Calculated properties

r2SCAN gives the W-Mo-Rh compound WMoRh<sub>2</sub> (I4/mmm) a cell parameter a of 3.865 Å and a c of 7.795 Å. HSE06 gives the (110) surface plane of RbIn<sub>4</sub>I<sub>5</sub> (rubidium indium iodide) (I4/m) (7.7 Å film) an ionization potential (IP) of 5.6 eV. HSE06 gives a thin (100)-oriented layer of CaCo<sub>2</sub>P<sub>2</sub> (calcium cobalt phosphide) (about 8 Å thick (on the ordered crystal's own axes), with Sr for the outermost Ca) a work function of 3.5 eV. PBEsol predicts that the (001) surface plane of Y-Ni-Sn compound YNi<sub>4</sub>Sn<sub>6</sub> (I-42m) (4.6 Å film) has an E<sub>surf</sub> of 1.0 J/m2. r2SCAN predicts that RbScTe<sub>2</sub> (rubidium scandium telluride) (P6<sub>3</sub>/mmc) has a cell parameter a of 4.328 Å and a c of 16.91 Å. TM gives a neutral Sr vacancy (V<sub>Sr</sub>) in SrMoNiP<sub>2</sub> (strontium molybdenum nickel phosphide) (I-4m2) (25-atom cell) an electronic DOS in a window of about ±0.4 eV centered on the Fermi energy of 0.533 states/eV per atom. r2SCAN predicts that Nb incorporated on the Si sublattice (Nb<sub>Si</sub>) in beta-Si<sub>3</sub>N<sub>4</sub> (P6<sub>3</sub>/m) (4.17% Nb) has a cell parameter a of 7.622 Å, a c of 2.934 Å, an average distance from the impurity site to the 4 nearest atoms of 1.977 Å and a relative change in volume per atom of 1.816 %. r2SCAN+SOC gives Ba incorporated on the Ca sublattice (Ba<sub>Ca</sub>) in SrCaN<sub>4</sub> (strontium calcium nitride) (C2) (25% Ba) an electronic DOS in a window of about ±0.4 eV centered on the Fermi energy of 0.463 states/eV per atom. r2SCAN predicts that a neutral Ge vacancy (V<sub>Ge</sub>) (site 4 of 5) in Ge<sub>5</sub>Si (P2<sub>1</sub>) (24-atom cell, Si-rich) has an energy of formation of 2.6 eV. MACE-MPA-0 (machine-learned potential) predicts that TaNb3Ti2C6 (C2/m) has a B<sub>0</sub> of 314 GPa. LDA predicts that a neutral Al vacancy (V<sub>Al</sub>) in Zr-Ru-Al compound ZrRuAl (P31m) (27-atom cell, from the pure elements) (remark: doubtful: it includes the strain energy of another functional's geometry) has an energy of formation of 3.1 eV. HSE06 predicts that KAuHgS<sub>2</sub> (potassium gold mercury sulfide) (P-1) has a theoretical largest E<sub>g</sub> near the Fermi energy of 2.394 eV and a theoretical highest occupied to lowest unoccupied eigenvalue gap of 2.394 eV. HSE06 predicts that the (11-20) surface of Pb3Sn2S2Se3 (R3m) (4.2 Å film) has an ionization potential (IP) of 5.0 eV. optB88-vdW predicts that Sb incorporated on the Se sublattice (Sb<sub>Se</sub>) (next to 3 Nb) in NbMoS<sub>2</sub>Se<sub>2</sub> (P3m1) (1 in 8) (remark: doubtful: it includes the strain energy of another functional's geometry) has a substitutional energy of 1.7 eV. r2SCAN gives BaRu2Sb2 (Fmmm) a cell parameter a of 6.316 Å, a b of 6.317 Å, a c of 12.34 Å, a crystal density of 7.864 g cm⁻³, a nearest-neighbor distance averaged over all atoms of 2.791 Å and an average distance between Ba and its 16 nearest neighbours of 3.720 Å. r2SCAN+rVV10 predicts that a 2D sheet of HfS<sub>2</sub> (hafnium sulfide) (R-3m) (4 layers) has an ionization potential (IP) of 6.7 eV. HSE06 predicts that Hf<sub>4</sub>S (hafnium sulfide) (P2/c) has a theoretical band-gap energy of 0.0 eV. HSE12s predicts that the (010) surface of Rb2CdFCl3 (Immm) (12.9 Å film) has a theoretical band-gap energy of 5.0 eV. PBEsol predicts that Bi incorporated on the Sn sublattice (Bi<sub>Sn</sub>) in Ti-Co-Cu-Sn compound TiCoCuSn (F-43m) (1 in 8) has a net spin magnetic moment per cell of 0.972 μB and a maximum local spin moment of 0.199 μB. SOGGA predicts that the Mn-Be-Sn compound Mn<sub>8</sub>BeSn<sub>15</sub> (Imm2) has an electronic DOS in a window of about ±0.4 eV centered on the Fermi energy of 0.602 states/eV per atom, a spin polarization P close to the Fermi level of -26.07 % and a maximum local spin moment of 2.231 μB. PBEsol predicts that As incorporated on the O sublattice (As<sub>O</sub>) (site 1 of 3) in Ta<sub>2</sub>O<sub>5</sub> (tantalum oxide) (Pmmn) (10% As) (remark: doubtful: the moment doesn't fit the electron count, so bands are partly filled on this k-mesh) has a theoretical highest occupied to lowest unoccupied eigenvalue gap of 0.000 eV. HSE12 gives a thin (010)-oriented layer of Ti-In compound Ti<sub>4</sub>In (about 8 Å thick ({001} on the underlying tetragonal axes)) (remark: doubtful: the cells may be in different spin or electronic states, so their differences needn't come from the stated change) a work function of 3.6 eV. HSE06 gives Ru incorporated on the Bi sublattice (Ru<sub>Bi</sub>) (6-fold site) in BiO<sub>2</sub> (bismuth oxide) (P-1) (1 in 12) a substitutional energy of -0.4 eV. HSE06 predicts that the (100) surface plane of K<sub>2</sub>CdSnS<sub>4</sub> (potassium cadmium tin sulfide) (C2) (14.2 Å film) has an E<sub>surf</sub> of 0.2 J/m2.